First-principles data

crystal; functional; remark; standard deviation of the (+1/-1) charge transition level over sites [eV]; intersite standard deviation of the height of the (+1/-1) level above the top of the valence band [eV]
substitutional N at the O site in amorphous InGaZnO₄; DFT-HSE06; "a learned potential made the glass; not checked against measurements, and a related check on crystals missed"; 0.23; 0.24